Computed values

orthorhombic LaCo4Si (Cmmm, orthorhombic) by DFT (PBEsol) → magnetic moment 0.49 Bohr magnetons per atom
orthorhombic VSi2C3 (Cmc2_1, orthorhombic), keeping the MoSi2C3 lattice by r2SCAN meta-GGA → magnetic moment 0.17 Bohr magnetons per atom
cubic MgMoF6 (Fm-3m, cubic) by DFT-LDA → magnetic moment 0.25 Bohr magnetons per atom
tetragonal ScMn2Al4 (I4/mmm, tetragonal) by r2SCAN meta-GGA → magnetic moment 0.64 Bohr magnetons per atom
rhombohedral Ca3FeRuSe8 (R3m, rhombohedral) by DFT (PBEsol) → magnetic moment 0.27 Bohr magnetons per atom
tetragonal Sr3NiN2O (P4/mmm, tetragonal), biaxial ε_∥ = +1.5%, (001) plane by HSE06 hybrid DFT → magnetic moment 0.00 Bohr magnetons per atom
trigonal CeAg3Sb2 (P-3m1, trigonal) by mTASK → magnetic moment 0.17 Bohr magnetons per atom
orthorhombic VCu5 (Cmmm, orthorhombic), keeping the VIr5 lattice by DFT (PBEsol) → magnetic moment 0.43 Bohr magnetons per atom
monoclinic RuI3 (C2/m, monoclinic) by r2SCAN meta-GGA → magnetic moment 0.25 Bohr magnetons per atom
L21 MnCo2Si, biaxial ε_∥ = +0.8%, (001) plane by WC → magnetic moment 1.25 Bohr magnetons per atom [experiment: unstrained MnCo2Si (L2_1 Heusler, Fm-3m): saturation moment per atom = 1.25 μB]
BaVI4 (P2/m), spins parallel by r²SCAN+D3(BJ) → magnetic moment 0.50 Bohr magnetons per atom
orthorhombic KLa2MnO5 (Immm, orthorhombic), collinear up-up-down state by SOGGA → magnetic moment 0.16 Bohr magnetons per atom
cubic MnAg3 (Pm-3m, cubic) by revTPSS (remark: not the ground state) → magnetic moment 1.09 Bohr magnetons per atom
orthorhombic VFeCoRh (Pmmm, orthorhombic) by PBEsol+SOC → magnetic moment 0.30 Bohr magnetons per atom
triclinic C20H12N4NiS8 (P-1, triclinic), pressure: 1 GPa by DFT-LDA → magnetic moment 0.01 Bohr magnetons per atom
orthorhombic FePd3 (Pmmn, orthorhombic), +−+− spin arrangement by LDA (VWN) → magnetic moment 0.00 Bohr magnetons per atom [experiment: FePd3 (Cu3Au type, Pm-3m): saturation moment per atom = 1 μB (approximate value)]
Ba2UCrO6 (P4/mmm), P4/mmm order with 33% unlike pairs by r2SCAN meta-GGA → magnetic moment 0.40 Bohr magnetons per atom
Mn2Pd3Al (P4mm), spins alternating (001) planes by r2SCAN meta-GGA → magnetic moment 0.03 Bohr magnetons per atom
tetragonal Ta5WFe4 (P4/mmm, tetragonal), pressure: 3 GPa by DFT (PBEsol) → magnetic moment 0.30 Bohr magnetons per atom
cubic FeIr3 (Pm-3m, cubic), under biaxial strain of +2.25% in the (111) plane, other dimensions fixed by DFT (PBEsol) → magnetic moment 0.00 Bohr magnetons per atom
RuTi2O6 (P312), -1.5% biaxial strain in the (0001) plane by DFT (PBEsol) → magnetic moment 0.21 Bohr magnetons per atom
tetragonal Y2Mn3NiSi4 (P-4m2, tetragonal) by DFT-LDA → magnetic moment 0.32 Bohr magnetons per atom
orthorhombic NiPt (Amm2, orthorhombic) by optPBE-vdW → magnetic moment 0.54 Bohr magnetons per atom [experiment: NiPt (disordered, Fm-3m): saturation moment per atom = 0.25 μB (disordered, vibrating sample magnetometer)]
trigonal IrRhCoCu (P3m1, trigonal), up-up-down-down magnetic structure by DFT (PBEsol) → magnetic moment 0.00 Bohr magnetons per atom